amorphous 5:1:3 indium-gallium-zinc oxide, Zn atom (neighbours O at 1.98, 2.00, 2.06 and 2.35 Å; H at 1.68 Å; nearest metal Zn at 2.65 Å; 1.68 Å from the defect) at interstitial H (charge -1; as H on metal; nearest metals Zn at 1.7 Å, In at 1.9 Å, Zn at 2.6 Å, In at 3.2 Å and In at 3.3 Å) | HSE06 on r2SCAN geometries (remark: such values missed their lab check; a learned potential made the glass; usually not the lowest form at this charge; includes a lasting rearrangement of the glass) | C_Q (e²qQ/h) of ⁶⁷Zn 17.6 MHz | quadrupole asymmetry parameter η 0.71
amorphous In-Ga-Zn oxide (In:Ga:Zn = 1:1:2), Zn atom (bonded to 4 O; 3.02 Å from the defect) at two interstitial H from a split H2 (charge 0; as one H on metal and a hydroxyl; the metals nearest to either H are Zn at 1.6 Å, Zn at 2.5 Å, In at 2.6 Å, In at 2.6 Å and In at 2.8 Å) | DFT-r2SCAN (remark: such values missed their lab check; a learned potential made the glass) | C_Q (e²qQ/h) of ⁶⁷Zn -25.2 MHz | quadrupole asymmetry parameter η 0.59
amorphous Ga-Zn mixed oxide with a molar Ga-to-Zn ratio of 1:5, Zn atom (neighbours O at 1.97, 1.97 and 2.03 Å; H at 1.61 Å; nearest metal Zn at 2.76 Å; 1.61 Å from the defect) at interstitial H (charge -1; as H on metal; nearest metals Zn at 1.6 Å, Zn at 1.7 Å, Ga at 3.3 Å, Zn at 3.4 Å and Zn at 3.5 Å) | DFT-r2SCAN (remark: such values missed their lab check; a learned potential made the glass; usually not the lowest form at this charge; includes a lasting rearrangement of the glass) | C_Q (e²qQ/h) of ⁶⁷Zn 23.8 MHz | quadrupole asymmetry parameter η 0.60
amorphous In-Zn mixed oxide with a molar In-to-Zn ratio of 1:5, Zn atom (bonded to 4 O; 2.44 Å from the defect) at an O vacancy holding two H (charge 0; as two H on metals; the missing O was bonded to 4 Zn; nearest metals Zn at 1.9 Å, Zn at 1.9 Å, Zn at 2.3 Å, Zn at 2.4 Å and Zn at 3.1 Å) | LAK on r2SCAN geometries (remark: such values missed their lab check; a learned potential made the glass) | C_Q (e²qQ/h) of ⁶⁷Zn 27.1 MHz
amorphous Ga-Zn mixed oxide with a molar Ga-to-Zn ratio of 1:2, Zn atom (bonded to 4 O; 2.72 Å from the defect) at an O vacancy (charge 0; the missing O was bonded to 1 Ga and 3 Zn; nearest metals Zn at 1.4 Å, Ga at 1.7 Å, Zn at 2.5 Å, Zn at 2.7 Å and Zn at 2.8 Å) | DFT-r2SCAN (remark: such values missed their lab check; a learned potential made the glass) | C_Q (e²qQ/h) of ⁶⁷Zn 26.1 MHz | quadrupole asymmetry parameter η 0.84
amorphous In-Zn mixed oxide with a molar In-to-Zn ratio of 1:2, Zn atom (bonded to 5 O; to 4 O without the defect; 3.73 Å from the defect) at interstitial H (charge -1; as a hydroxyl; nearest metals Zn at 2.4 Å, Zn at 2.4 Å, Zn at 2.4 Å, Zn at 2.4 Å and In at 2.5 Å) | DFT-r2SCAN (remark: such values missed their lab check; a learned potential made the glass; it may ionize in a larger cell; metals trap two of the electrons, and in HSE06 such forms are almost never as stable as charge +1) | C_Q (e²qQ/h) of ⁶⁷Zn -21.4 MHz | quadrupole asymmetry parameter η 0.40
amorphous 2:1:3 indium-gallium-zinc oxide, Zn atom (bonded to 4 O at 1.96 to 2.04 Å), quenched sample no. 4, free of defects | LAK on r2SCAN geometries (remark: such values missed their lab check; a learned potential made the glass) | C_Q (e²qQ/h) of ⁶⁷Zn 17.0 MHz
amorphous Ga-Zn oxide (Ga:Zn = 2:1), Zn atom (bonded to 4 O; 4.00 Å from the defect) at an O vacancy with one H 2.3 Å away (charge -1; as H on metal; the missing O was bonded to 2 Ga and 1 Zn; the metals nearest to the vacant site are Zn at 1.2 Å, Ga at 1.7 Å, Ga at 2.5 Å, Ga at 3.0 Å and Ga at 3.1 Å) | HSE06 on r2SCAN geometries (remark: such values missed their lab check; a learned potential made the glass; metals trap two of the electrons) | C_Q (e²qQ/h) of ⁶⁷Zn 51.7 MHz
amorphous 4:1:1 indium-gallium-zinc oxide, Zn atom (bonded to 5 O; to 4 O without the defect; 3.35 Å from the defect) at interstitial H (charge -1; as a hydroxyl; nearest metals Zn at 2.4 Å, In at 2.7 Å, In at 3.1 Å, Ga at 3.1 Å and Ga at 3.2 Å) | DFT-r2SCAN (remark: such values missed their lab check; a learned potential made the glass; it may ionize in a larger cell; metals trap two of the electrons, and in HSE06 such forms are almost never as stable as charge +1; includes a lasting rearrangement of the glass) | C_Q (e²qQ/h) of ⁶⁷Zn 15.9 MHz | quadrupole asymmetry parameter η 0.41
amorphous In-Zn mixed oxide with a molar In-to-Zn ratio of 2:1, Zn atom (bonded to 5 O at 1.97 to 2.46 Å), quenched sample no. 8, free of defects | r2SCAN with semicore states (remark: such values missed their lab check; a learned potential made the glass) | C_Q (e²qQ/h) of ⁶⁷Zn -11.0 MHz
amorphous 1:3:6 indium-gallium-zinc oxide, Zn atom (bonded to 5 O; 2.66 Å from the defect) at an O vacancy holding one H (charge +1; as H on metal; the missing O was bonded to 1 Ga and 3 Zn; nearest metals Zn at 1.6 Å, Ga at 2.3 Å, Zn at 2.5 Å, Ga at 3.0 Å and Zn at 3.2 Å) | DFT-r2SCAN (remark: such values missed their lab check; a learned potential made the glass) | C_Q (e²qQ/h) of ⁶⁷Zn 15.7 MHz | quadrupole asymmetry parameter η 0.75
amorphous InGaZnO4 (cooled at 3 K/ps), Zn atom (bonded to 4 O; 3.59 Å from the defect) at an O vacancy holding one H (charge +1; as H on metal; the missing O was bonded to 1 In, 1 Ga and 1 Zn; nearest metals Zn at 1.8 Å, In at 2.0 Å, Ga at 2.5 Å, Ga at 3.3 Å and In at 3.7 Å) | LAK on r2SCAN geometries (remark: such values missed their lab check; a learned potential made the glass) | C_Q (e²qQ/h) of ⁶⁷Zn 22.8 MHz